Calculated properties

compound, space group, case, functional, remark, result
the gas-phase reaction SiCl(CH3)3 + SiH(NH2)3 → SiH(CH3)3 + SiCl(NH2)3, -, second reactant: a molecular model of a hydride on nitride; surface modeled: silicon nitride, transition-state theory with Eckart tunneling on PW6B95-D3(BJ)//ωB97X-D3(BJ), not checked against measurements, decadic logarithm of the reaction rate constant in cm³ per molecule per second at 100 °C in the high-pressure limit -34.5; decadic logarithm of the reaction rate constant in cm³ per molecule per second at 200 °C in the high-pressure limit -30.4; decadic logarithm of the reaction rate constant in cm³ per molecule per second at 300 °C in the high-pressure limit -27.8; decadic logarithm of the reaction rate constant in cm³ per molecule per second at 400 °C in the high-pressure limit -25.9
the reaction SiClI2* → SiClI* + I* on Ni/Si-terminated NiSi(111), -, -, optB88-vdW//rev-vdW-DF2, the same calculation in rev-vdW-DF2 missed its lab check, transition-state energy relative to the adsorbed reactant 0.05 eV
Y3SnC, Pm-3m, geometry optimized at the r²SCAN level, r2SCAN meta-GGA, -, ballistic conductance per unit area across the (001) plane 0.352 ×10¹⁵ S/m²; ballistic conductance per unit area across the (110) plane 0.324 ×10¹⁵ S/m²; ballistic conductance per unit area across the (111) plane 0.319 ×10¹⁵ S/m²
"Zn and Si co-doped wurtzite AlN (16.7% and 16.7% of cation sites, respectively)", -, "(0001) growth plane, -1% biaxial strain, disorder represented by a single quasi-random Al32Zn8Si8N48 supercell", r²SCAN+rVV10, -, effective coordination number of N 3.7; mean interatomic distance from N to its bonded neighbors 1.858 Å
a-Ga2O3, -, "Ga atom (with a share of the trapped electrons; neighbours O at 1.81, 1.91 and 1.96 Å; nearest metal Ga at 2.48 Å; 1.55 Å from the defect) at an O vacancy (charge 0; the missing O was bonded to 4 Ga; nearest metals Ga at 1.5 Å, Ga at 1.8 Å, Ga at 2.3 Å, Ga at 2.3 Å and Ga at 3.4 Å)", r²SCAN ΔSCF, not checked against measurements; a learned potential made the glass, XPS chemical shift ΔE_b of the Ga 2p level relative to its mean in the defect-free film -0.84 eV
"Mg and W co-doped wurtzite AlN (25% and 8.33% of cation sites, respectively)", -, "fully relaxed Al32Mg12W4N48 supercell, one special quasi-random structure", DFT (PBEsol), "the gap is narrow, which makes responses unsure", longitudinal acoustic velocity along c (open circuit) 8.10 km/s
wurtzite GaN, P63mc, "interstitial Be, in the lowest form on its migration path", DFT (PBEsol), a rival form or path lies close; not checked against measurements, "trace of the relaxation volume tensor for q = +2, E_F at the VBM 7.6 Å³; defect relaxation volume in charge state +2 at E_F = E_CBM 18.8 Å³"
Ru at the bcc Mo Σ5 (310)[001] symmetric tilt GB, -, A = 0.78 nm² per solute, DFT (PBEsol), only its sign in r2SCAN was checked against measurements, "Rice-Wang ΔW_sep per solute, most favorable free-surface site on either side of the fracture (< 0 embrittling) -0.14 eV"